Task: estimate the r²SCAN+rVV10 with HSE06 band edges result for P63mc CdBr2(0001) [4H polytype] on P-3m1 PtS2(0001), fit 2.
Answer: ΔEv (CdBr2 relative to PtS2) -2.00 eV and ΔEc (CdBr2 relative to PtS2) 0.690 eV

Task: estimate the r²SCAN+rVV10 with HSE06 band edges result for Fm-3m Pt(100) on Fm-3m MgO(100), fit 2 (remark: this method failed a lab check: a barrier's change between two metals on one substrate).
Answer: n-type barrier height 4.21 eV and p-type barrier height 2.48 eV

Task: estimate the HSE06 + SOC result for the junction between InxGa1−xN (x = 0.125) and AlxGa1−xN (x = 0.25) grown on GaN(10−10) (remark: this method failed a lab check: barrier for holes).
Answer: ΔEv (In0.125Ga0.875N relative to Al0.25Ga0.75N) 0.307 eV

Task: estimate the r²SCAN+rVV10 result for P42/mnm MgF2(100) on C2/m In2Ge2O7(110).
Answer: interface separation energy 0.952 J m⁻², closest atomic contact across the interface 2.01 Å and interface dipole barrier -0.0679 eV

Task: estimate the HSE06 + SOC result for the junction between InxGa1−xN (x = 0.25) and AlxGa1−xN (x = 0.6875) grown on GaN(0001).
Answer: ΔEc (Al0.6875Ga0.3125N relative to In0.25Ga0.75N) 1.48 eV, calculated band gap Eg of In0.25Ga0.75N 2.30 eV and calculated band gap Eg of Al0.6875Ga0.3125N 4.45 eV

Q: What does r²SCAN+rVV10 give for WSe2(0001) (P63/mmc)/BeS(110) (F-43m), fit 2?
A: The interface separation energy is 0.233 J m⁻², the closest atomic contact across the interface is 3.47 Å and the interface dipole barrier is 0.0175 eV.

Task: estimate the r²SCAN+rVV10 with HSE06 band edges result for Cu2ZnGeSe4(001) (I-42m) covered by AlP(100) (F-43m).
Answer: ΔEv (AlP relative to Cu2ZnGeSe4) 0.180 eV and ΔEc (AlP relative to Cu2ZnGeSe4) 1.65 eV

Task: estimate the r²SCAN+rVV10 result for Ag(111) (Fm-3m)/HfIr3(111) (Pm-3m).
Answer: interface separation energy 3.22 J m⁻², closest atomic contact across the interface 2.85 Å and contact potential difference V_CPD -0.228 eV